Computed values

compound  case  method  remark  result
CH3C adsorbed on Ni/Si-terminated NiSi(111)  -  rev-vdW-DF2  this method missed its lab check  formation energy referenced to gas-phase CH4 and H2 1.54 eV
atomic P adsorbed on Al/Rh-terminated RhAl(110)  -  RPBE//rev-vdW-DF2  the same calculation in rev-vdW-DF2 missed its lab check  formation energy referenced to gas-phase PH3 and H2 -0.51 eV
N dopant at the O site of amorphous In-Zn-O with cation ratio In:Zn = 5:1  oxygen position formerly bound to zinc (2.07 Å) and indium (2.16, 2.19, 2.33 Å), electron chemical potential at the CBM, atomic references ½N2 and ½O2  DD-PBE0  a learned potential made the glass; not checked against measurements, and a related check on crystals missed; a single hole may be bound too weakly; one site in one model  defect formation energy, q = 0 4.96 eV
NHCH2CH2N/NiAl(110) with mixed Al/Ni termination  -  optB88-vdW//rev-vdW-DF2  the same calculation in rev-vdW-DF2 missed its lab check  formation energy (gas-phase references: NH3, CH4, H2) 1.42 eV